First-principles data

r2SCAN+rVV10 gives AlBPN (R3m, #160) a computed bandgap energy of 1.0 eV.
RPBE predicts that a (001)-oriented surface of WGe$_2$ (I4/mmm, #139) has a RPBE molecular adsorption energy of CO of -0.49 eV.
HSE06 gives Rb$_2$BaO$_2$ (R$\bar{3}$m, #166) a computed lowest direct bandgap of 2.35 eV and a computed E$_g$ (with SOC) of 1.94 eV.
HSE06 predicts that RbBa2Hf2TaO9 (Cmcm) has a computed lowest direct bandgap of 3.57 eV.
r2SCAN+rVV10 gives CdAl2SiAs4 (I-4) a bulk modulus B$_0$ of 74 GPa.
r²SCAN predicts that Pb2(PO4)Cl (P21/c) has a total magnetic moment per atom of 0.0 μB per atom.
r²SCAN gives PbY2O2 (I4/mmm) a theoretical density of 6.71 g/cc, an E$_{compound}$ − E$_{competing}$ phases of -27 meV atom⁻¹, a crystal binding energy relative to isolated atoms of 6.15 eV per atom and a Fermi-level density of states of 0.24 per eV per atom.
r²SCAN predicts that Ga$_2$Nb$_{11}$O$_{18}$ (P$\bar{1}$, #2) has a heat of formation of -2.4 eV per atom.
r²SCAN gives Ru$_2$Si$_3$ (P$\bar{3}$m1, #164) a total magnetic moment per atom of 0.0 μB per atom.
learned potential, on a structure that it relaxed and DFT didn't predicts that a (0001)-oriented surface of Sm$_2$Os$_3$Zn (P6$_3$/mmc, #194) (slab: large) has an E$_{ads}$(N) from an ML potential on its own relaxed geometry without DFT relaxation of -1.28 eV, an E$_{ads}$(O) from an ML potential on its own relaxed geometry without DFT relaxation of -1.16 eV and an E$_{ads}$(N) − E$_{ads}$(O) from an MLIP (MLIP-relaxed structure, no DFT relaxation) of -0.13 eV.
r²SCAN gives ordered In$_{0.5}$Al$_{0.5}$P (Pmc2$_1$, #26) a total magnetic moment per atom of 0.0 μB per atom.
r²SCAN predicts that AgBS$_2$ (I$\bar{4}$2d, #122) has a total magnetic moment per atom of 0.0 μB per atom.
r2SCAN+rVV10 gives Ir$_7$N$_2$ (P$\bar{3}$m1, #164) a total magnetic moment per atom of 0.0 μB per atom.
r²SCAN predicts that Cu$_2$Al (P6$_1$22, #178) has a V/N of 12 Å³/atom.
r2SCAN+rVV10 predicts that K2Mo6Se3S3 (P-3) has a V/N of 22 Å³/atom.
HSE06 gives Ca$_8$(OH)$_{14}$Te·H$_2$O (Cm, #8) a computed lowest direct bandgap of 3.85 eV.